| Formula | Case | Functional | Remark | Log10 of the uptake rate on W(110) over that on Si3N4 (150 °C) | Log10 of the uptake rate on W(110) over that on Si3N4 (250 °C) | Log10 of the uptake rate on W(110) over that on Si3N4 (350 °C) |
|---|---|---|---|---|---|---|
| uncovered W(110) vs. NH2/NH-terminated amorphous Si3N4 (4.3 and 4.3 per nm² respectively) | initial uptake of Mo(CO)6 after the inhibitor 1-hexyne (100 Pa; a layer with a one-molecule gap in each cell wherever it stays), under 10 Pa of precursor | transition-state theory on optB88-vdW//r2SCAN+rVV10 (no better than guessing on published processes) | r2SCAN+rVV10 missed its lab check on sticking probabilities; first steps on ideal surfaces, not a film's selectivity; one patch of a glass that a learned potential made; the slab has a lower form; this approach missed its lab check on selectivity; uptake on W(110) is rough | -17.4 | -14.6 | -12.6 |